First-principles data

a free-standing (110) film of 10 cation layers cut from zinc blende (F-43m) ZnO (indexed on a 4.5 × 4.5 × 4.5 Å cell, 2×2 cell, with 6 H2O taken up on each face per 58 Å² cell) was studied in PBEsol on r2SCAN+rVV10 geometries (remark: not checked against measurements), where its formation energy from bulk wurtzite (P63mc) and free H₂O molecules at 0 K equals -112.7 meV per cation and its ΔE_parent−wz with bulk wurtzite (P63mc) as reference equals 13.9 meV per cation.